Calculated properties

Calculations on thermal atomic layer deposition of iridium on the Ir(111) surface from Ir(EtCp)(cod) followed by O₂ and then NH₃ (doses: 10 Pa for 2 s then 100 Pa for 10 s then 100 Pa for 10 s, with 5 s purges, cod: 1,5-cyclooctadiene) with a mean-field microkinetic model on optB88-vdW//rev-vdW-DF2 (worse than guessing on published processes) (remark: this model missed its lab check; the model has no sink for the precursor's carbon, so any that stays limits growth; self-limited growth) yield a net Ir growth per cycle (300 °C) of 0.42 atoms/nm².